Calculated properties

* Ho2ScNi2 (10-11) surface in R-3, rhombohedral, nonmagnetic calculation: r2SCAN meta-GGA vacuum work function 3.20 eV